Computed values

Crystal	Space group	Method	Average distance from Fe to its 12 nearest neighbors [Å]
Fe3Ni5	No. 10	r2SCAN	2.503